[LAK on r2SCAN geometries] melt-quenched amorphous InGaZnO₄ (quench rate 3 K/ps), O atom (bonded to 2 In and 2 Zn; to 1 In and 2 Zn without the defect; 4.00 Å from the defect) at an O vacancy (charge 0; the missing O was bonded to 2 Ga and 1 Zn; nearest metals Ga at 1.4 Å, Zn at 1.4 Å, Ga at 2.1 Å, Zn at 3.5 Å and Zn at 3.6 Å) (remark: such values missed their lab check; a learned potential made the glass): quadrupole coupling C_Q of ¹⁷O = -1.93 MHz
[ωB97M-V/SMD//B3LYP-D4] the aqueous cleavage of the Si-C bond of Si(OH)3-CH2CH2SiH3 (a cluster model of SiC or SiCO) by acid hydrolysis with H3O⁺, 3 further explicit waters, etchant at 1 mol/L, dissociative path (remark: this method missed its lab check; no saddle was found, so a constrained structure stands in for it; probably too high, as the hydronium must stay beside the bond): electronic energy of the second transition state relative to the separated reactants (Si-O forms and H transfer) = 58.4 kJ/mol
[rev-vdW-DF2//r2SCAN+rVV10] (111) surface of copper with one adatom, reaction CuCl2(N2H4)* → CuCl2(N2H4)(g) at the added Cu atom (originally bonded to 3 Cu), 1.37 nm² cell (remark: not checked against measurements): desorption energy of the etch product = 2.81 eV
[rev-vdW-DF2] C5H5 adsorbate layer on the molybdenum (110) surface, 1.75 nm² cell (remark: a forced packing, past saturation): work function (4.6 per nm²) = 3.91 eV, mean Bader charge per adsorbate (4.6 per nm²) = -0.89 e